DFT results

The etch step *In + *OH + HF(g) + H2O(g) → *In-F + H2O(g) + H2O(g) (HF turning OH into H2O, with H2O as the proton's relay, with its F going to In) on a-InGaZnO$_{4}$ surface, OH coverage 6.9 nm⁻² (cell area 1.16 nm²) was studied in r2SCAN+rVV10 (remark: not checked against measurements; one patch of a glass that a learned potential made; the surface is metastable, as it has a lower form), where its co-adsorption energy of both molecules before reaction (negative if bound) equals -1.74 eV, its reaction energy (from the separated reactants to the separated products) equals -0.44 eV, its reaction energy (from the separated reactants to the adsorbed products, before desorption) equals -1.77 eV and its desorption energy of both gaseous products equals 1.33 eV.
(1,3-cyclohexadiene)(p-cymene)ruthenium adsorbed on a full inhibitor layer of (dimethylamino)trimethylsilane (bound by SiMe3(NMe2) + H* → SiC3H9* + C2H7N; 2.8 per nm²) on amorphous SiO2 with 4.1 OH per nm² (1.45 nm² cell) was studied in rev-vdW-DF2//r2SCAN+rVV10 (remark: not checked against measurements; one patch of a glass that a learned potential made; the slab has a lower form), where its molecular adsorption energy (negative if bound) equals -0.58 eV.